Q: What does r²SCAN give for CuNi2Zr (space group Pmmn, no. 59)?
A: The interband contribution to ε_2 at 3 eV is 15 and the interband contribution to ε_2 at 5 eV is 9.7.

Q: What does r²SCAN give for Fe2MnSi (space group P4/mmm)?
A: The interband contribution to ε_2 at 3 eV is 14 and the interband contribution to ε_2 at 5 eV is 8.3.

Q: What does r²SCAN give for AlFe2La2 (space group P4/mbm, no. 127)?
A: The interband contribution to ε_2 at 3 eV is 14 and the interband contribution to ε_2 at 5 eV is 5.1.

Task: estimate the r²SCAN result for AlGa2Cu (space group P2_1/m, no. 11).
Answer: interband contribution to ε_2 at 0.5 eV 37, interband contribution to ε_2 at 0.75 eV 34, interband contribution to ε_2 at 1 eV 28, interband contribution to ε_2 at 1.25 eV 36, interband contribution to ε_2 at 1.5 eV 45 and interband contribution to ε_2 at 2 eV 46

Task: estimate the r²SCAN result for Pt3LaGe (space group P4mm, no. 99).
Answer: interband contribution to ε_2 at 3 eV 13 and interband contribution to ε_2 at 5 eV 7.6

Task: estimate the r²SCAN result for NiS (space group P6_3/m, no. 176).
Answer: interband contribution to ε_2 at 0.5 eV 26, interband contribution to ε_2 at 0.75 eV 40, interband contribution to ε_2 at 1 eV 53, interband contribution to ε_2 at 1.25 eV 26, interband contribution to ε_2 at 1.5 eV 17 and interband contribution to ε_2 at 2 eV 13

Task: estimate the r2SCAN+rVV10 result for Sc4SbTe3 (space group Cmmm, no. 65).
Answer: interband contribution to ε_2 at 3 eV 7.1 and interband contribution to ε_2 at 5 eV 8.2

Q: What does r²SCAN give for IrNi2Ba (space group R3m, no. 160)?
A: The interband contribution to ε_2 at 0.5 eV is 64, the interband contribution to ε_2 at 0.75 eV is 47, the interband contribution to ε_2 at 1 eV is 41, the interband contribution to ε_2 at 1.25 eV is 38, the interband contribution to ε_2 at 1.5 eV is 28 and the interband contribution to ε_2 at 2 eV is 15.

Q: What does r2SCAN+U give for OsNiBa2O6 (space group P-3m1, no. 164)?
A: The interband contribution to ε_2 at 3 eV is 6.3 and the interband contribution to ε_2 at 5 eV is 1.4.

Q: What does r²SCAN give for La2Rh3PtIn2 (space group P3m1)?
A: The interband contribution to ε_2 at 3 eV is 11 and the interband contribution to ε_2 at 5 eV is 8.1.

Task: estimate the r²SCAN result for InY2La (space group Immm, no. 71).
Answer: interband contribution to ε_2 at 0.5 eV 51, interband contribution to ε_2 at 0.75 eV 33, interband contribution to ε_2 at 1 eV 33, interband contribution to ε_2 at 1.25 eV 30, interband contribution to ε_2 at 1.5 eV 23 and interband contribution to ε_2 at 2 eV 19

Q: What does r²SCAN give for MoVTa2 (space group P4/mmm, no. 123)?
A: The interband contribution to ε_2 at 3 eV is 20 and the interband contribution to ε_2 at 5 eV is 15.

Q: What does r²SCAN give for Sn3AlAg4Sr2 (space group P-4m2, no. 115)?
A: The interband contribution to ε_2 at 0.5 eV is 56, the interband contribution to ε_2 at 0.75 eV is 35, the interband contribution to ε_2 at 1 eV is 21, the interband contribution to ε_2 at 1.25 eV is 18, the interband contribution to ε_2 at 1.5 eV is 16 and the interband contribution to ε_2 at 2 eV is 8.9.

Q: What does r²SCAN give for Li6AuCd5 (space group Immm)?
A: The interband contribution to ε_2 at 3 eV is 3.5 and the interband contribution to ε_2 at 5 eV is 1.4.

Task: estimate the r²SCAN result for AuCuLa2 (space group Pmc2_1, no. 26).
Answer: interband contribution to ε_2 at 0.5 eV 71, interband contribution to ε_2 at 0.75 eV 62, interband contribution to ε_2 at 1 eV 48, interband contribution to ε_2 at 1.25 eV 38, interband contribution to ε_2 at 1.5 eV 26 and interband contribution to ε_2 at 2 eV 13

Q: What does r2SCAN+rVV10 give for Sc5GeTe5 (space group C2/m, no. 12)?
A: The interband contribution to ε_2 at 0.5 eV is 3.4, the interband contribution to ε_2 at 0.75 eV is 3.6, the interband contribution to ε_2 at 1 eV is 4.2, the interband contribution to ε_2 at 1.25 eV is 6.0, the interband contribution to ε_2 at 1.5 eV is 9.3 and the interband contribution to ε_2 at 2 eV is 10.

Task: estimate the r2SCAN+rVV10 result for AlY6Te5 (space group C2/m, no. 12).
Answer: interband contribution to ε_2 at 3 eV 4.8 and interband contribution to ε_2 at 5 eV 7.9

Task: estimate the r²SCAN result for PtPd2Ir (space group P4mm, no. 99).
Answer: interband contribution to ε_2 at 3 eV 12 and interband contribution to ε_2 at 5 eV 4.6

Task: estimate the r2SCAN+rVV10 result for CaSc5Bi6 (space group C2/m).
Answer: interband contribution to ε_2 at 0.5 eV 4.0, interband contribution to ε_2 at 0.75 eV 14, interband contribution to ε_2 at 1 eV 19, interband contribution to ε_2 at 1.25 eV 17, interband contribution to ε_2 at 1.5 eV 15 and interband contribution to ε_2 at 2 eV 15

Task: estimate the r²SCAN result for SnAl5Sr4Ba (space group P-6m2, no. 187).
Answer: interband contribution to ε_2 at 3 eV 13 and interband contribution to ε_2 at 5 eV 4.0

Q: What does r²SCAN give for Cu3PtPd2 (space group Cmmm, no. 65)?
A: The interband contribution to ε_2 at 3 eV is 11 and the interband contribution to ε_2 at 5 eV is 5.6.

Q: What does r²SCAN give for Sn3Zn5Sr2 (space group P4mm, no. 99)?
A: The interband contribution to ε_2 at 0.5 eV is 24, the interband contribution to ε_2 at 0.75 eV is 26, the interband contribution to ε_2 at 1 eV is 21, the interband contribution to ε_2 at 1.25 eV is 21, the interband contribution to ε_2 at 1.5 eV is 23 and the interband contribution to ε_2 at 2 eV is 24.

Task: estimate the r²SCAN result for PtNb6Ge (space group Pm-3, no. 200).
Answer: interband contribution to ε_2 at 3 eV 18 and interband contribution to ε_2 at 5 eV 11

Task: estimate the r²SCAN result for Mo2W3Ta3 (space group Immm, no. 71).
Answer: interband contribution to ε_2 at 3 eV 20 and interband contribution to ε_2 at 5 eV 21

Task: estimate the r²SCAN result for Ga3Pd4Sr2 (space group Cmce, no. 64).
Answer: interband contribution to ε_2 at 3 eV 9.5 and interband contribution to ε_2 at 5 eV 5.5

Task: estimate the r²SCAN result for Au12Ag3Sb (space group P4/mmm, no. 123).
Answer: interband contribution to ε_2 at 0.5 eV 158, interband contribution to ε_2 at 0.75 eV 67, interband contribution to ε_2 at 1 eV 30, interband contribution to ε_2 at 1.25 eV 17, interband contribution to ε_2 at 1.5 eV 14 and interband contribution to ε_2 at 2 eV 6.8

Task: estimate the r²SCAN result for Ga5Ba3 (space group P6_3/mmc, no. 194).
Answer: interband contribution to ε_2 at 0.5 eV 46, interband contribution to ε_2 at 0.75 eV 24, interband contribution to ε_2 at 1 eV 20, interband contribution to ε_2 at 1.25 eV 27, interband contribution to ε_2 at 1.5 eV 21 and interband contribution to ε_2 at 2 eV 22

Task: estimate the r²SCAN result for AuNb4Ta (space group P2/m, no. 10).
Answer: interband contribution to ε_2 at 3 eV 18 and interband contribution to ε_2 at 5 eV 13

Task: estimate the r²SCAN result for IrNb2Si2 (space group C2/m, no. 12).
Answer: interband contribution to ε_2 at 3 eV 18 and interband contribution to ε_2 at 5 eV 10

Q: What does r²SCAN give for YMg2Pd5 (space group I4/mmm)?
A: The interband contribution to ε_2 at 0.5 eV is 74, the interband contribution to ε_2 at 0.75 eV is 47, the interband contribution to ε_2 at 1 eV is 21, the interband contribution to ε_2 at 1.25 eV is 17, the interband contribution to ε_2 at 1.5 eV is 17 and the interband contribution to ε_2 at 2 eV is 16.

Q: What does r²SCAN give for Sn2Mn3Ge (space group P6/mmm, no. 191)?
A: The interband contribution to ε_2 at 3 eV is 11 and the interband contribution to ε_2 at 5 eV is 12.

Q: What does r²SCAN give for ZnWTa2 (space group P4/mmm, no. 123)?
A: The interband contribution to ε_2 at 0.5 eV is 44, the interband contribution to ε_2 at 0.75 eV is 33, the interband contribution to ε_2 at 1 eV is 35, the interband contribution to ε_2 at 1.25 eV is 35, the interband contribution to ε_2 at 1.5 eV is 36 and the interband contribution to ε_2 at 2 eV is 31.